Calculated properties

Ga3AlZnCdO8 in R3m was studied in DFT-LDA, where its energy of mixing from CdZnGa4O8 and CdZnAl4O8 in the F-43m structure equals 4.223 meV/atom.